Simulation summary

HSE06 run on CaGePRh2 (I4mm), neutral antisite phosphorus on the germanium sublattice, 25-atom cell, μi = μi(pure element) (remark: doubtful: it includes the strain energy of another functional's geometry) finished: ΔEf = -0.1 eV
MACE-MPA-0 (machine-learned potential) run on PdAu6Cu (P4/mmm), neutral O interstitial, 32-atom cell, from the pure elements finished: ΔEf = 1.1 eV
r2SCAN+SOC run on AgCu6Pt (P4/mmm), neutral copper vacancy (next to 4 Ag and 8 Cu), 32-atom cell, μi = μi(pure element) finished: ΔEf = 0.8 eV
r2SCAN+D3(BJ)-ATM run on C2N5Zr7 (P-1), neutral nitrogen vacancy (site 1 of 3), 28-atom cell, μi = μi(pure element) (remark: doubtful: it includes the strain energy of another functional's geometry) finished: ΔEf = 3.6 eV